| compound | space group | case | functional | calculated gap between filled and empty levels [eV] |
|---|---|---|---|---|
| Ge5Si | P31m | As_Si center, 25% As-doped | PBEsol | 0.000 |